| crystal | space group | system | method | remark | result |
|---|---|---|---|---|---|
| bare, unpassivated (001) surface of the C54 polymorph of TiSi₂ | - | C atom (bonded to O and Co, and to 2 Si and Ti of the surface; one of 4 alike) of intact adsorbed dicobalt hexacarbonyl tert-butylacetylene, coverage 0.64 per nm² | PBEsol ΔSCF on r2SCAN+rVV10 geometries | not checked against measurements; the thin slab distorts; the surface is metastable, as it has a lower form; partly dissociated, with a bond stretched by over 18% | core-level C 1s binding-energy shift (relative to C bonded to O and Co in gaseous CCTBA, a mean over 6 such atoms, after adding the adsorbate-free surface's work function) -4.64 eV |
| hydroxylated α-Al₂O₃(0001) surface with 15.3 bridging OH groups per nm² | - | band of the scissor of CH2 bonded to two C (one mode per cell) at the reacting site after the step O-H* + Ru(EtCp)2 → O-Ru(EtCp)* + EtCpH, 1.4 nm² cell | DFT (PBEsol) | not checked against measurements; the product may have lower forms | out-of-plane IR intensity per cell 0.0 km/mol |
| HfSiO4 | I41/amd | Sc on Hf's site | hybrid DFT (HSE06) | - | nearest-neighbour Sc–O distance, charge state +1 2.02 Å; off-centre displacement of the Sc atom at charge +1 0.25 Å; nearest-neighbour Sc–O distance, charge state -1 2.13 Å; off-centre displacement of the Sc atom at charge -1 0.00 Å |
| β-Si3N4(0001) with 6.0 NH2 and 6.0 NH per nm² | - | band of the Si-N stretch of NH2 bonded to Si (2 modes per cell) at the reacting site after the step N-H* + HfCp(NMe2)3 → N-Hf(C5H5)(NMe2)2* + HNMe2, 1.5 nm² cell | r2SCAN+rVV10 | not checked against measurements; the product may have lower forms | out-of-plane IR intensity per cell 2.0 km/mol |
| Si dangling bond (two O neighbors and one Si neighbor) near the interface between SiO₂ and Si₀.₇₅Ge₀.₂₅(110) pseudomorphically strained to Si | - | 1.4 Å into the amorphous SiO2 from interface 1, total charge 0, reaction: Si-F + H2O → Si-OH + HF | r2SCAN+rVV10 | one path at one site in one model; an end point may not be fully relaxed; not checked against measurements | energy of the final state with respect to the neutral passivated site alone and a free H₂O molecule -0.06 eV |
| CH3O adsorbed on Ir(111) precovered with 1.9 acac per nm² | - | 1.61 nm² cell, acac: acetylacetonate | rev-vdW-DF2 | this method missed its lab check on clean surfaces | formation energy referenced to gas-phase CH₄, H₂O and H₂ 0.97 eV |
| zinc-blende GaP | F-43m | interstitial Sb, in the lowest form on its migration path | DFT (r2SCAN) | a rival form or path lies close; not checked against measurements | relaxation volume for q = -1, EF at the VBM 37.7 Å³; Ω_rel for q = -1 with EF at the conduction-band minimum 40.7 Å³ |
| otherwise H-terminated Ge(001)-(2×1) | - | reaction SiH2CH3* + H* → SiH2* + CH4(g) (elimination from an adsorbed fragment; the group's CH3 leaves with the other site's H) at neighbouring atoms of two dimers in one row (Ge-SiH2CH3 and Ge-H), 2.56 nm² cell | HSE06-D3(BJ)//r2SCAN+rVV10 | not checked against measurements; a state with two lone dangling bonds may have a lower, spin-polarized form; other bonds change too; the path's product lies well above the lowest | ΔEr to the adsorbed product state, prior to desorption 1.34 eV |
| α-cristobalite SiO2(101) with 4.9 single silanols per nm² | - | C atom (in CH5O3Si; bonded to 3 H and Si) of the adsorbed product of the step O-SiH2Me* + O3 → O-SiHMe(OOOH)* (earlier: SiH3Me binds at O-H and loses H as H2), coverage 0.61 per nm² | PBEsol ΔSCF on r2SCAN+rVV10 geometries | its lab check passed, but had no case like this; the product may have lower forms | binding energy Eb of the carbon 1s level with respect to the vacuum level of the surface without adsorbates (calibrated to one measured line) 289.91 eV |
| α-Ga₂O₃ (R-3c) doped with Ce on 6.25% of the Ga sites (2.6×10²¹ cm⁻³) | - | periodic array of neutral dopants, at the undoped r2SCAN lattice, no spin-orbit coupling | DFT (r2SCAN) | the same calculation in HSE06 missed its lab check; dopant states pin the Fermi level, so the carrier count is an estimate | optical mass m_opt of the unperturbed host bands filled to the same electron concentration 0.316 m_e; unscreened intraband plasma energy ħω_p of the dopant-free host with the Fermi level rigidly shifted to the same electron density 1.01 eV |
| CF2 adsorbed on Si(111), with one F on each top Si atom | - | coverage 0.87 per nm², intact | HSE06-D3//r2SCAN+rVV10 | not checked against measurements; an idealized termination; at best metastable, as a reacted form is lower in r2SCAN+rVV10 | adsorption energy E_ads (negative = exothermic) -0.11 eV |
| amorphous InGaZnO_x (In/Ga/Zn molar ratio 2/1/3) | - | 12 Ga atoms, defect-free, quenched sample 6 | DFT (r2SCAN) | not checked against measurements; a learned potential made the glass | initial-state ΔBE(Ga 1s), avg. of the 8 atoms bonded to 4 O vs. avg. of all Ga 0.11 eV; initial-state ΔBE(Ga 1s), avg. of the 4 atoms bonded to 5 O vs. avg. of all Ga -0.21 eV |